DFT results

Formula, Case, Method, Remark, Quadrupole coupling eQVzz/h of ³³S [MHz], Net spin on the atom (in its Voronoi cell) [electrons]
diamond cubic Si, "sulfur-vacancy complex, charge +1, spin 1/2, about Cs symmetry, nucleus: S with 3 Si at 2.31 to 2.32 Å, part of the defect, 4.03 Å from the atom with the most spin", r2SCAN on HSE06 geometries, -, 22.6, 0.008
baddeleyite-type HfO₂, "sulfur dopant on an oxygen site, charge +1, spin 1/2, on the O site with 3 Hf at a mean 2.08 Å, about C1 symmetry, nucleus: S with 2 O at 2.35 to 2.58 Å and 4 Hf at 2.43 to 2.89 Å, part of the defect and with the most spin", PBEsol on HSE06 geometries, this charge is never the stable one, -28.7, 0.491